Simulation summary

- Ag$_{2}$ZnSnS$_{3}$ (Ama2): PET-MAD, harmonic, on a structure that the potential relaxed and DFT didn't lowest zone-center optical phonon frequency (MLIP, imaginary shown as negative) -39 cm⁻¹, maximum phonon frequency at Γ from a machine-learned interatomic potential (no NAC) 332 cm⁻¹, lowest phonon frequency at cell-doubling wavevectors from a machine-learning potential (negative if imaginary) -40 cm⁻¹, frequency of the most unstable phonon mode with a machine-learned interatomic potential (negative, or 0 if all modes are stable) -40 cm⁻¹, maximum phonon frequency (machine-learning potential) 334 cm⁻¹
- AlRuO$_{3}$ (P2$_{1}$/c): PET-OMat, harmonic, on a structure that the potential relaxed and DFT didn't lowest zone-center optical phonon frequency (MLIP, imaginary shown as negative) 40 cm⁻¹, maximum phonon frequency at Γ from a machine-learned interatomic potential (no NAC) 804 cm⁻¹, lowest phonon frequency at cell-doubling wavevectors from a machine-learning potential (negative if imaginary) -37 cm⁻¹, frequency of the most unstable phonon mode with a machine-learned interatomic potential (negative, or 0 if all modes are stable) -37 cm⁻¹, maximum phonon frequency (machine-learning potential) 821 cm⁻¹
- Al$_{3}$C$_{2}$ (P$\bar{3}$m1): PET-MAD, harmonic, on a structure that the potential relaxed and DFT didn't lowest zone-center optical phonon frequency (MLIP, imaginary shown as negative) 16 cm⁻¹, maximum phonon frequency at Γ from a machine-learned interatomic potential (no NAC) 878 cm⁻¹, lowest phonon frequency at cell-doubling wavevectors from a machine-learning potential (negative if imaginary) -92 cm⁻¹, frequency of the most unstable phonon mode with a machine-learned interatomic potential (negative, or 0 if all modes are stable) -92 cm⁻¹, maximum phonon frequency (machine-learning potential) 878 cm⁻¹
- LaNiInRuO$_{6}$ (P$\bar{1}$): PET-OMat, harmonic, on a structure that the potential relaxed and DFT didn't lowest zone-center optical phonon frequency (MLIP, imaginary shown as negative) 45 cm⁻¹, maximum phonon frequency at Γ from a machine-learned interatomic potential (no NAC) 613 cm⁻¹, lowest phonon frequency at cell-doubling wavevectors from a machine-learning potential (negative if imaginary) 37 cm⁻¹, frequency of the most unstable phonon mode with a machine-learned interatomic potential (negative, or 0 if all modes are stable) 0 cm⁻¹, maximum phonon frequency (machine-learning potential) 620 cm⁻¹, mean phonon frequency ⟨ω⟩ (MLIP) 299 cm⁻¹
- NiHf$_{2}$GeTe$_{5}$ (R$\bar{3}$m): PET-OMat, harmonic, on a structure that the potential relaxed and DFT didn't lowest zone-center optical phonon frequency (MLIP, imaginary shown as negative) 6 cm⁻¹, maximum phonon frequency at Γ from a machine-learned interatomic potential (no NAC) 223 cm⁻¹, lowest phonon frequency at cell-doubling wavevectors from a machine-learning potential (negative if imaginary) 3 cm⁻¹, frequency of the most unstable phonon mode with a machine-learned interatomic potential (negative, or 0 if all modes are stable) 0 cm⁻¹, maximum phonon frequency (machine-learning potential) 224 cm⁻¹, mean phonon frequency ⟨ω⟩ (MLIP) 111 cm⁻¹
- Ti2ZnBaN4 (P-62c): PET-MAD, harmonic, on a structure that the potential relaxed and DFT didn't lowest zone-center optical phonon frequency (MLIP, imaginary shown as negative) -67 cm⁻¹, maximum phonon frequency at Γ from a machine-learned interatomic potential (no NAC) 886 cm⁻¹, lowest phonon frequency at cell-doubling wavevectors from a machine-learning potential (negative if imaginary) -46 cm⁻¹, frequency of the most unstable phonon mode with a machine-learned interatomic potential (negative, or 0 if all modes are stable) -67 cm⁻¹, maximum phonon frequency (machine-learning potential) 893 cm⁻¹
- CaScCF (Pmmn): PET-MAD, harmonic, on a structure that the potential relaxed and DFT didn't lowest zone-center optical phonon frequency (MLIP, imaginary shown as negative) 129 cm⁻¹, maximum phonon frequency at Γ from a machine-learned interatomic potential (no NAC) 527 cm⁻¹, lowest phonon frequency at cell-doubling wavevectors from a machine-learning potential (negative if imaginary) 73 cm⁻¹, frequency of the most unstable phonon mode with a machine-learned interatomic potential (negative, or 0 if all modes are stable) 0 cm⁻¹, maximum phonon frequency (machine-learning potential) 611 cm⁻¹, mean phonon frequency ⟨ω⟩ (MLIP) 285 cm⁻¹
- Co$_{2}$RhSb$_{3}$ (P6$_{3}$/mmc): PET-OMat, harmonic, on a structure that the potential relaxed and DFT didn't lowest zone-center optical phonon frequency (MLIP, imaginary shown as negative) 57 cm⁻¹, maximum phonon frequency at Γ from a machine-learned interatomic potential (no NAC) 245 cm⁻¹, lowest phonon frequency at cell-doubling wavevectors from a machine-learning potential (negative if imaginary) 30 cm⁻¹, frequency of the most unstable phonon mode with a machine-learned interatomic potential (negative, or 0 if all modes are stable) 0 cm⁻¹, maximum phonon frequency (machine-learning potential) 250 cm⁻¹, mean phonon frequency ⟨ω⟩ (MLIP) 145 cm⁻¹